Calculated properties

- MgO in Fm-3m, P on O's site, charge 0, spin 1/2, about D3d symmetry, nucleus: Mg with 6 O at 2.09 to 2.12 Å, 3.61 Å from the atom with the most spin, mean of 2 alike: PBEsol on HSE06 geometries (remark: the isotropic part lacks core polarization) ²⁵Mg isotropic hyperfine coupling constant 0.46 MHz, anisotropic ²⁵Mg hyperfine coupling constant b (A∥ = a + 2b) -0.09 MHz
- SrPd2P2 in I4/mmm, r2SCAN structure: LAK ρλ along the a axis at constant λ 16.7 ×10⁻¹⁶ Ω m², c-axis ρ₀λ figure of merit in the constant-mean-free-path approximation 10.2 ×10⁻¹⁶ Ω m², constant-mean-free-path ρλ (harmonic mean over the three principal axes) 13.8 ×10⁻¹⁶ Ω m²
- rutile MgF2, Cl interstitial defect (Cl(i)): hybrid DFT (HSE06) (remark: a lower state may be missing; a further charge may be stable; this method missed its lab check) lowest thermodynamically stable charge state -1 e
- reaction AlH3(N(CH3)3)(g) + IrF6(g) → Ir(s) + AlF3(g) + N(CH3)3(g) + 3 HF(g): CCSD(T) with measured sublimation enthalpies ΔrH(298 K) -11.71 eV
- silicon-rich hydrogenated amorphous silicon nitride (SiN:H) with 13% H (modelled as Si52N56H16), reaction Si-Si + HF → Si-F + H-Si of one molecule with one Si-Si bond, lowest found in a search over such bonds: r2SCAN+rVV10 (remark: this method missed its lab check on reaction energies; the glass is a bond-switching model) ΔrE relative to the infinitely separated molecule and glass, negative if exoergic -1.79 eV
- bare Cu(111) surface, Si atom (in C2H6Si; bonded to 2 C, and to 3 Cu of the surface) of the adsorbed product of the step SiMe3* → SiMe2* + Me* (earlier: SiMe3(NMe2) dissociates at its bond to NMe2), coverage 1.14 per nm²: PBEsol ΔSCF on r2SCAN+rVV10 geometries (remark: not checked against measurements; the product may have lower forms) core-level Si 2p3/2 binding-energy shift (relative to Si bonded to N and 3 C in gaseous SiMe3(NMe2), after adding the adsorbate-free surface's work function) -1.57 eV
- CH2NH on Mo(110): optB88-vdW//rev-vdW-DF2 (remark: the same calculation in rev-vdW-DF2 missed its lab check) adsorption energy ΔE_ads (exothermic negative) -2.56 eV, formation energy taking CH4(g), NH3(g) and H2(g) as reference states -0.22 eV
- CCHCHCHCHC on Ru(10-15): rev-vdW-DF2 shortest C–Ru bond length between adsorbate and surface 2.04 Å, length of the longest C-C bond within the adsorbed species 1.45 Å
- the Σ7 (321)[-111] symmetric tilt grain boundary in fcc Rh: PBEsol + Landauer transport (remark: the same calculation in r2SCAN missed its lab check) specific resistance 0.508 fΩ m², mean reflection coefficient for electrons 53.8 %, Landauer conductance per unit area 1.060 ×10¹⁵ S/m²
- tetragonal (P42/nmc) phase of ZrO2 doped with Y on 6.25% of cation sites, with 1.56% of the O sites vacant for charge compensation, clamped to the polar phase's (111) plane at -1% biaxial strain, in its own lowest orientation, one quasi-random Zr30Y2O63 cell: DFT (PBEsol) (remark: the same calculation in r2SCAN+rVV10 missed its lab check) ΔE vs. polar Pca21 film -4.8 meV per formula unit
- aqueous equilibrium [VOF3(OH)(H2O)]⁻ ⇌ [VO2F3]²⁻ + H2O + H⁺: ωB97M-V/SMD//B3LYP-D4 with 12 explicit outer waters (remark: this method missed its lab check; the method's mean absolute error on like measurements is 1.6 log units) pK_a at 25 °C 1.5, standard molar Gibbs energy of reaction at 25 °C 8.3 kJ mol⁻¹
- (110)-cut slab of B1-ZnO (Fm-3m) with 5 cationic layers and vacuum on both sides, bare: r2SCAN+rVV10 (remark: not checked against measurements) layer-averaged cation Bader charge (cation layer 1 from the surface, mean of top and bottom) 1.23 e, layer-averaged cation Bader charge (cation layer 2 from the surface, mean of top and bottom) 1.30 e, layer-averaged cation Bader charge (cation layer 3 from the surface, mean of top and bottom) 1.33 e